Simulation summary

| Compound | System | Theory | Remark | Result |
|---|---|---|---|---|
| F⁻ attack on SiH3-Br in water with cleavage of the Si–Br bond | 3 additional explicit H₂O, etchant at 1 mol L⁻¹, associative reaction path | ωB97M-V/C-PCM//B3LYP-D4 | this method missed its lab check; no saddle was found, so a constrained structure stands in for it | ΔG_TS2 relative to the free reactants (Si-Br breaking, T = 25 °C) -54.8 kJ mol⁻¹ |
| Si-C hydrolysis step in acidic wet etching of low-k OSG (modeled by the Si(OH)3-CH3 cluster) with aqueous H3O⁺ | microsolvated by 2 additional H2O, c(etchant) = 1 mol/L, dissociative path | LC-ωPBE-D3(BJ)/SMD//B3LYP-D4 | this method missed its lab check; in ωB97M-V/SMD it lies below a neighboring minimum, so is no barrier from that side; probably too high, as the hydronium must stay beside the bond | relative free energy of the second transition structure (H transfer) at 25 °C, with the sum of the isolated reactants set to zero 141.4 kJ mol⁻¹ |
| Ga–P bond oxidation in Ga(OH)2(H2O)-PH2 (GaP cluster model) by aqueous Br2 | extra explicit H2O: 3, etchant: 1 mol/L, reaction type: multistep oxidation | LC-ωPBE-D3(BJ)/SMD//B3LYP-D4 | this method missed its lab check; no saddle was found, so a constrained structure stands in for it; includes the metal's uptake of water; the metal may hold too few waters | ΔG_TS2 relative to the free reactants (Ga-P breaking, T = 25 °C) -153.8 kJ mol⁻¹ |
| OH⁻-induced Si–N bond scission at the SiF2-NH unit of the silicon nitride model ring SiF2NH(SiH2NH)3 in water | 3 additional explicit H₂O, etchant at 1 mol L⁻¹, associative reaction path | r2SCAN-D4/SMD//B3LYP-D4 | this method missed its lab check; in ωB97M-V/SMD it lies below a neighboring minimum, so is no barrier from that side | Gibbs free energy of TS2 (2 H transfers) relative to the separated reactants at 25 °C 12.8 kJ mol⁻¹; G(TS3, H transfer) − G(isolated reactants) at 25 °C -3.5 kJ mol⁻¹ |
| Al-P hydrolysis step in acidic wet etching of AlP (modeled by the Al(OH)2(H2O)-PH2 cluster) with aqueous H3O⁺ | with 3 extra water molecules treated explicitly, 1 mol L⁻¹ etchant, via hydrolysis | ωB97M-V/SMD//B3LYP-D4 | this method missed its lab check; in ωB97M-V/SMD it lies below a neighboring minimum, so is no barrier from that side; includes the metal's uptake of water; the metal may hold too few waters | ΔG_TS2 relative to the free reactants (Al-P breaking, T = 25 °C) -65.5 kJ mol⁻¹ |
| the aqueous cleavage of the Ge-Ge bond of Ge(OGeH3)(GeH3)2-GeH3 (a cluster model of germanium under its native oxide) by HF | 3 further explicit waters, etchant at 1 mol/L, direct path with no adduct | LC-ωPBE-D3(BJ)/SMD//B3LYP-D4 | this method missed its lab check; in ωB97M-V/SMD it lies below a neighboring minimum, so is no barrier from that side | relative free energy of the second transition structure (H transfer) at 25 °C, with the sum of the isolated reactants set to zero 132.8 kJ mol⁻¹ |